DFT results

HSE06 ΔSCF on r2SCAN+rVV10 geometries predicts that a surface Hf atom (bonded to 4 F and 4 O; 2.2 Å below the adsorbate-free surface's top heavy atom) beside intact adsorbed HNMe2 on fluorinated monoclinic HfO2(-111), with 18.3 F per nm² (coverage 0.76 per nm²) (remark: its lab check passed, but had no case like this; the surface is metastable, as it has a lower form; its calibration, in a metal, may not carry over; a bond of the surface opens; less sure for a transition metal in a compound) has a Hf 4f7/2 binding energy (referenced to the vacuum level of the adsorbate-free surface, calibrated to one measured line) of 24.89 eV.